| Crystal | System | Functional | Result |
|---|---|---|---|
| first intermediate in the aqueous cleavage of the B-N bond of B(NH2)2-NHB(NH2)2 (a cluster model of boron nitride) by water (helped by H3PO4) | 3 further explicit waters, etchant at 1 mol/L, associative path; at this point: adduct | B3LYP-D4/C-PCM | B-N distance (bond to the leaving group) 1.517 Å; B-O distance (new bond) 1.475 Å; angle between the new bond and the bond to the leaving group 114 degrees |
| first intermediate in the aqueous cleavage of the B-N bond of B(NH2)(OH)-NHB(NH2)2 (a cluster model of boron nitride) by water | 3 further explicit waters, in pure water, associative path; at this point: adduct | B3LYP-D4/C-PCM | B-N distance (bond to the leaving group) 1.492 Å |
| intermediate of the gas-phase ligand exchange Co(Me-amd)2 + BH3 → CoH(Me-amd) + BH2N(C(CH3)(NCH3))(CH3) | quartet, with both the old and the new bonds; Me-amd: N,N'-dimethylacetamidinate | ωB97X-D3(BJ) | B-N distance (bond that the reaction forms) 1.54 Å; B-N Mayer bond order (bond that the reaction forms) 0.87 |